DFT results

r²SCAN ΔSCF on r²SCAN+rVV10 geometries run on clean β-Si3N4(0001) surface, N atom (in C6H18N3Si; bonded to 2 C and Si, and to Si of the surface; N-C 1.49 to 1.50 Å, N-Si 2.02 Å, N-surface Si 1.81 Å) of reacted SiH(NMe2)3 (split into C6H18N3Si (on N and Si) and H (on N)), at a coverage of 0.67/nm² (remark: its lab check passed, but had no case like this; the surface is metastable, as it has a lower form; other products may be lower) finished: N 1s BE (vs. E_vac of the adsorbate-free surface, one-point calibration to experiment) = 405.59 eV, nitrogen 1s core-electron binding energy shift (ΔCEBE) from the same level in the substrate = 2.95 eV, initial-state contribution to the substrate-referenced nitrogen 1s binding-energy shift = 2.65 eV, relaxation contribution to the N 1s chemical shift with respect to the substrate peak = 0.30 eV
PBEsol ΔSCF on r²SCAN+rVV10 geometries run on hydroxylated (001) surface of anatase TiO2 with 4.7 terminal OH groups per nm², N atom (in C7H11NTi; bonded to 2 C and Ti) of the adsorbed product of the step O-H* + O-Ti(C5H5)(NMe2)2* → (O)2Ti(C5H5)(NMe2)* + HNMe2 (earlier: TiCp(NMe2)3 binds at O-H and loses NMe2 as HNMe2), at a coverage of 0.78/nm² (remark: its lab check passed, but had no case like this; the real surface's full reconstruction is left out; the product may have lower forms) finished: N 1s BE (vs. E_vac of the adsorbate-free surface, one-point calibration to experiment) = 403.09 eV